Calculated properties

| Compound | Symmetry | Method | Remark | E_f [eV atom⁻¹] | experiment |
|---|---|---|---|---|---|
| Sr2SnAgN | P4/mmm, tetragonal | PET-OMAD-S (machine-learned potential) | - | -0.32 | - |
| KH2N | P21/m, monoclinic | r2SCAN+D4 | - | -0.44 | formation enthalpy = -28.25 kcal/mol, or -0.3063 eV/atom (298 K) |
| Ti3Al2 | R-3m | GGA-PBEsol | - | -0.30 | - |
| TaW3N4 | Amm2, orthorhombic | PET-OMAD-S (machine-learned potential) | - | -0.57 | - |
| Hf2TaInC | P4/mmm, tetragonal | r²SCAN | - | -0.43 | - |
| SnPSe | Immm, orthorhombic | PET-OMat-S (machine-learned potential) | - | 0.02 | - |
| Mg3Hg3S4Te2 | P3m1, trigonal | r²SCAN | - | -0.73 | - |
| TaIrSi | F-43m, cubic | GGA-PBEsol | - | -0.72 | - |
| BeSe | P42/mnm, tetragonal | GGA-PBEsol | - | -0.74 | - |
| Hf2PdN | R-3m, rhombohedral | GGA-PBEsol | doubtful: two programs disagree under PBEsol | -1.17 | - |
| Sn2Zn2S3Se | P3m1, trigonal | SCAN | - | -0.52 | - |
| Ca2Pt5AuAl4 | Cmmm, orthorhombic | r2SCAN+D3(BJ)-ATM | - | -1.03 | - |